First-principles data

hexagonal gallium mononitride, V_{Ga}–Mn_{Ga} pair, μ_tot(q = +1) = 4 μB, μ_tot(q = 0) = 5 μB
functional: DD-r2SCAN
remark: the spin is unsure
configuration-coordinate difference ΔQ between the q = +1 and q = 0 equilibrium geometries: 1.37 amu^½ Å
maximum displacement of any atom between the q = +1 and q = 0 geometries: 0.13 Å

monoclinic hafnium(IV) oxide, V_{O}–Zr_{Hf} pair, O site type: 3 × Hf at mean 2.08 Å, spin polarization 1 μB at q = +1 and 0 μB at q = 0, metastable minimum used for q = 0
functional: HSE06
configuration-coordinate difference ΔQ between the q = +1 and q = 0 equilibrium geometries: 3.12 amu^½ Å
maximum displacement of any atom between the q = +1 and q = 0 geometries: 0.17 Å

α-Al2O3 [R-3c], interstitial Ru, net spin 1 μB at charge -1 and 0 μB at charge -2
functional: DD-r2SCAN
remark: one charge is never the lowest (negative U)
configuration-coordinate difference ΔQ between the q = -1 and q = -2 equilibrium geometries: 4.28 amu^½ Å
maximum displacement of any atom between the q = -1 and q = -2 geometries: 0.38 Å

ordered Hf0.5Zr0.5O2 [Pc, monoclinic], point defect Y_{Hf}, M_tot = 2 μ_B at q = +1, M_tot = 1 μ_B at q = 0, metastable state at q = 0
functional: DD-r2SCAN
remark: the same atoms are lower as another defect
configuration-coordinate difference ΔQ between the q = +1 and q = 0 equilibrium geometries: 3.28 amu^½ Å
maximum displacement of any atom between the q = +1 and q = 0 geometries: 0.15 Å

O vacancy in the vicinity of the a-SiO2/a-Al2O3 interface, 3-coordinated site (all Al) in amorphous Al2O3, 2.1 Å away from interface 1
functional: HSE06
remark: one site in one model; an unsure charge correction; a lower structure may be missing; this method missed its lab check; includes rebonding
configuration-coordinate difference ΔQ between the +2 and 0 charge states: 18.0 amu^½ Å

beta-gallium sesquioxide [C2/m, monoclinic], point defect Cr_{Ga}, 6-coordinate Ga site, mean Ga–O bond length 2.00 Å, spin-only moments 2 μB (charge +1) and 3 μB (charge 0)
functional: r²SCAN
configuration-coordinate difference ΔQ between the q = +1 and q = 0 equilibrium geometries: 1.26 amu^½ Å
maximum displacement of any atom between the q = +1 and q = 0 geometries: 0.08 Å

InGaZnO4 (indium gallium zinc oxide) [P2/m, monoclinic], V_{O}–V_{In} pair, cation-ordered, In site with 6 O neighbours (mean 2.19 Å) and O site with 3 In + 1 Zn neighbours (mean 2.12 Å), moment 1 μB in charge state 0 and 0 μB in charge state -1
functional: r²SCAN
configuration-coordinate difference ΔQ between the q = 0 and q = -1 equilibrium geometries: 1.63 amu^½ Å
maximum displacement of any atom between the q = 0 and q = -1 geometries: 0.10 Å

diamond cubic elemental silicon, point defect Sc_{Si}, M_tot = 0 μ_B at q = +1, M_tot = 1 μ_B at q = 0, metastable state at q = +1
functional: r²SCAN
remark: one charge would lose its carrier to a band
configuration-coordinate difference ΔQ between the q = +1 and q = 0 equilibrium geometries: 5.26 amu^½ Å
maximum displacement of any atom between the q = +1 and q = 0 geometries: 0.58 Å